DFT results

- NaAg₂SbS₄ in #121, at a pressure of 4 GPa: HSE06@PBE calculated min. direct gap 1.728 eV
- HgF2 in P42/mnm: GW (G0W0@PBE) calculated min. direct gap 3.530 eV
- cubic diamond (C): PBE0 calculated min. direct gap 7.750 eV; vs measured: smallest direct gap = 7.02 eV (diamond, single crystal, 295 K, reflectance)
- PbGe₃Se₂Te₂ in #12: DFT-PBE calculated min. direct gap 0.278 eV